DFT results

Q: What does r2SCAN+U give for CoO$_{14}$S$_2$Tb$_2$Te$_2$ [P$\bar{1}$] (absolute temperature 300 K)?
A: The phonon thermal conductivity is 2.3 W/mK, the lattice thermal conductivity κ$_l$ in the absence of isotopic disorder is 2.3 W/mK, the lattice thermal conductivity κ$_L$ for 100 nm grains is 1.8 W/mK, the lattice contribution to the thermal diffusivity is 1.1 mm²/s and the anharmonic linewidth/frequency (heat-capacity-weighted, %) is 2.2.